DFT results

We ran r2SCAN on the (110) facet of rubidium lithium aluminum fluoride (Rb2LiAlF6) (Fm-3m) and found that its surface energy is 0.46 J/m².
We ran r²SCAN+rVV10 on the (10-12) facet of bismuth indium telluride (BiIn3Te2) (P-3m1) (remark: perhaps lowered by a distortion) and found that its surface energy is 0.58 J/m².
We ran r2SCAN on the L12 Co3Pt (211) surface and found that its surface energy is 2.34 J/m².
We ran r2SCAN on the (11-1) facet of beryllium aluminum fluoride (Be2AlF7) (C2) and found that its surface energy is 0.92 J/m².
When the (10-11) surface of MgRhIn (P-62m) is calculated with r2SCAN, the surface energy is 1.04 J/m².
We ran r²SCAN+rVV10 on the F6 N1 O2 Sb1 (101) surface (Cmmm) and found that its surface energy is 0.28 J/m².
We ran r²SCAN+rVV10 on the (111) surface of CsHg2Cl5 (P21/m) and found that its surface energy is 0.21 J/m².
When the intermetallic ZnGaAl2 (10-17) surface (R3m) is calculated with r²SCAN+rVV10, the surface energy is 0.90 J/m².